Computed values

Task: estimate the r2SCAN+rVV10 result for Be-doped antipolar orthorhombic Pbca HfO$_{2}$ with 9.38% Be on the cation sites and 4.69% charge-compensating O vacancies on the O sites (relaxed lattice parameters and positions (zero stress), one Hf$_{29}$Be$_{3}$O$_{61}$ SQS, no configurational averaging).
Answer: mean Bader charge of Be 1.76 e, mean Bader charge of Hf 2.72 e and mean Bader charge of O -1.38 e

Task: estimate the r2SCAN+rVV10 result for polar orthorhombic (Pca21) Hf$_{0.5}$Zr$_{0.5}$O$_{2}$ with Be on 9.38% of the cation sites and compensating vacancies on 4.69% of the O sites (relaxed lattice parameters and positions (zero stress), one Zr$_{15}$Hf$_{14}$Be$_{3}$O$_{61}$ SQS, no configurational averaging).
Answer: mean Bader charge of Be 1.76 e, mean Bader charge of Hf 2.72 e, mean Bader charge of Zr 2.68 e and mean Bader charge of O -1.37 e

Q: What does r2SCAN meta-GGA give for a random zinc-blende Zn0.667Be0.333Se alloy?
A: The mean Bader charge of Be is 1.64 e, the mean Bader charge of Zn is 0.83 e and the mean Bader charge of Se is -1.10 e.

Task: estimate the r2SCAN+rVV10 result for ZrO$_{2}$ in the tetragonal P42/nmc structure with Be replacing 3.12% of the cations, charge-balanced by vacancies on 1.56% of the O sites (Zr$_{31}$BeO$_{63}$ SQS supercell, one configuration, matched to the polar phase's (001) plane at 0% biaxial strain, own lowest-energy orientation) (remark: the tetragonal cell is distorted, and is tetragonal only on average).
Answer: mean Bader charge of Be 1.77 e, mean Bader charge of Zr 2.69 e and mean Bader charge of O -1.35 e

Task: estimate the r2SCAN+rVV10 result for magnesium-doped wurtzite BeO (4.17% of cation sites) (relaxed lattice parameters and positions (zero stress), one Be$_{46}$Mg$_{2}$O$_{48}$ SQS, no configurational averaging).
Answer: mean Bader charge of Be 1.76 e, mean Bader charge of Mg 1.73 e and mean Bader charge of O -1.76 e

Task: estimate the r2SCAN+rVV10 result for polar orthorhombic (Pca21) HfO2 with Be on 3.12% of the cation sites and compensating vacancies on 1.56% of the O sites ((111) film at 0% biaxial strain, one quasi-random Hf31BeO63 cell).
Answer: mean Bader charge of Be 1.76 e, mean Bader charge of Hf 2.73 e and mean Bader charge of O -1.37 e

Task: estimate the r2SCAN+rVV10 result for ZrO$_{2}$ in the tetragonal P42/nmc structure with Be replacing 9.38% of the cations, charge-balanced by vacancies on 4.69% of the O sites (relaxed lattice parameters and positions (zero stress), one Zr$_{29}$Be$_{3}$O$_{61}$ SQS, no configurational averaging) (remark: the tetragonal cell is distorted, and is tetragonal only on average).
Answer: mean Bader charge of Be 1.76 e, mean Bader charge of Zr 2.69 e and mean Bader charge of O -1.36 e

Task: estimate the r2SCAN+rVV10 result for polar orthorhombic (Pca21) Hf$_{0.5}$Zr$_{0.5}$O$_{2}$ with Be on 3.12% of the cation sites and compensating vacancies on 1.56% of the O sites ((001) epitaxial film, +2% biaxial strain, alloy modeled by one Zr$_{16}$Hf$_{15}$BeO$_{63}$ SQS).
Answer: mean Bader charge of Be 1.76 e, mean Bader charge of Hf 2.73 e, mean Bader charge of Zr 2.69 e and mean Bader charge of O -1.36 e